Computed values

| Compound | Symmetry | Theory | Calculated bandgap energy [eV] |
|---|---|---|---|
| Al3P2As | I-4m2, #119 | SCAN | 1.81 |
| CuPSe | Pmn21, #31 | DFT-HSE06 | 0.00 |
| TiNb | Pm-3m, #221 | MS2 | 0.00 |
| CoInSb | F-43m, #216 | MS1 | 0.00 |